BeCN2 (space group I-4m2) by PET-OMat-S (machine-learned potential) -> second-order elastic constant C44 10.97 GPa, isotropic Poisson ratio (VRH) 0.358